First-principles data

SiO2 on (11-20) 4H-SiC, O vacancy (charge +1; spin moment 1 μB; 0.6 Å into the amorphous SiO2 from the interface; nearest its centre are C at 1.7 Å, Si at 2.2 Å and O at 2.3 Å) in a stack | PBEsol on HSE06 geometries (remark: atoms' shifts narrowly missed their lab check; one small model of the interface) | initial-state C 1s binding-energy shift caused by the defect (one atom 2.9 Å from the defect's centre): 0.65 eV | initial-state O 1s binding-energy shift caused by the defect (one atom 2.9 Å from the defect's centre): 0.46 eV | initial-state O 1s binding-energy shift caused by the defect (one atom 3.0 Å from the defect's centre): 0.70 eV | initial-state Si 2p binding-energy shift caused by the defect (one atom 3.1 Å from the defect's centre): 0.20 eV | initial-state Si 2p binding-energy shift caused by the defect (one atom 3.4 Å from the defect's centre, the lower in value of 2 sorts there): 0.55 eV | initial-state Si 2p binding-energy shift caused by the defect (one atom 3.4 Å from the defect's centre, the higher in value of 2 sorts there): 0.69 eV